When C<sub>6</sub>H<sub>2</sub>Cl<sub>2</sub>O<sub>4</sub> (P2<sub>1</sub>/c) ((001) in-plane biaxial strain of -2%) is calculated with r²SCAN+D3(BJ), the average electron effective mass is 2.69 m₀.
When C<sub>4</sub>H<sub>6</sub>O<sub>2</sub>Se<sub>2</sub> (P-1) is calculated with PBEsol (remark: doubtful), the average electron effective mass is 4.84 m₀.
We ran r²SCAN+D3(BJ) on CsMg<sub>3</sub>CdBi<sub>3</sub> (Pmm2) and found that its average electron effective mass is 0.11 m₀.
When Mg<sub>8</sub>TiSi<sub>3</sub>O<sub>16</sub> (Pm) is calculated with revTPSS, the average electron effective mass is 0.69 m₀.